Calculations on Cd on Ga's site next to Sc on Ga's site in wurtzite GaN (P63mc) (charge 0, spin 1/2, about Cs symmetry, nucleus: Ga with 4 N at 1.93 to 1.95 Å, 1.95 Å from the atom with the most spin) with PBEsol on HSE06 geometries yield an e²qQ/h for ⁶⁹Ga of 11.2 MHz and a net spin within the atom's Voronoi cell of -0.001 electrons.